Simulation summary

| Crystal | Space group | Functional | Volume per atom [Å^3/atom] |
|---|---|---|---|
| BaMg2Sn2 intermetallic | P4/nmm | r2SCAN+rVV10 | 29.0 |